We ran r²SCAN+rVV10 on an isolated slab with 2 metal-atom layers built from bulk ferroelectric Pca21 HfO2 in the (001) orientation (polar axis [001], (1×2) surface cell of 52 Å², 1 O²⁻ per cell transferred from the P− to the P+ surface, signs refer to the as-cut polarization) (remark: not checked against measurements; the film left that phase as it relaxed, and what it became depends on the search) and found that its mean bond length of oxygen with 2 cation neighbours on the positively polarised face is 1.96 angstrom, its mean Bader charge of 2-coordinate oxygen at the positively polarised face is -1.22 e, its mean bond length of oxygen with 3 cation neighbours on the positively polarised face is 2.11 angstrom, its mean Bader charge of 3-coordinate oxygen at the positively polarised face is -1.35 e, its mean bond length of oxygen with 4 cation neighbours on the positively polarised face is 2.22 angstrom and its mean Bader charge of 4-coordinate oxygen at the positively polarised face is -1.35 e.

When a freestanding (210)-oriented antipolar Pbca Hf0.5Zr0.5O2 thin film with a thickness of 5 cation layers (indices defined for lattice constants 10.0, 5.2, 5.1 Å, hafnium and zirconium occupying alternate planes, nothing adsorbed) is calculated with r²SCAN+rVV10 (remark: not checked against measurements), the avg. O bond length (O CN = 2, higher-E_vac side) is 2.00 angstrom, the mean Bader charge on O atoms coordinated to 2 cations on the higher-vacuum-level face is -1.27 e, the avg. O bond length (O CN = 3, higher-E_vac side) is 2.16 angstrom and the mean Bader charge on O atoms coordinated to 3 cations on the higher-vacuum-level face is -1.32 e.

When an isolated slab with 8 metal-atom layers built from bulk ferroelectric Pca21 ZrO2 in the (100) orientation (polar axis ∥ c, uncapped, with in-plane lattice relaxation, areas quoted as cut) is calculated with r²SCAN+rVV10 (remark: not checked against measurements; the film left that phase as it relaxed, and what it became depends on the search), the average bond length of 2-fold coordinated surface O is 1.99 angstrom, the ⟨q_Bader⟩ of surface O_2c is -1.25 e, the average bond length of 4-fold coordinated surface O is 2.23 angstrom and the ⟨q_Bader⟩ of surface O_4c is -1.37 e.

When a free-standing (001) film of 6 cation layers cut from brookite (Pbca) TiO2 (indexed on a 9.2 × 5.4 × 5.1 Å cell, with 2 × (O added as a peroxide) on each face per 50 Å² cell) is calculated with r²SCAN+rVV10 (remark: not checked against measurements), the avg. O bond length (O CN = 2, higher-E_vac side) is 1.83 angstrom, the mean Bader charge on O atoms coordinated to 2 cations on the higher-vacuum-level face is -1.07 e, the avg. O bond length (O CN = 3, higher-E_vac side) is 1.98 angstrom, the mean Bader charge on O atoms coordinated to 3 cations on the higher-vacuum-level face is -1.18 e, the mean bond length of peroxide O bound to 1 cation (at the face with the higher vacuum level) is 1.97 Å and the mean Bader charge of peroxide O bound to 1 cation (at the face with the higher vacuum level) is -0.59 e.